Calculated properties

Calculations on a single S atom adsorbed on Mo(100) with DFT (PBEsol) yield a distance to the nearest Mo atom (at the easiest hop's saddle) of 2.32 Å, a height above the clean surface's outermost atom (at the easiest hop's saddle) of 1.83 Å, a Bader charge (at the easiest hop's saddle) of -0.77 e and a magnitude of its Hirshfeld spin moment (at the easiest hop's saddle) of 0.00 μB.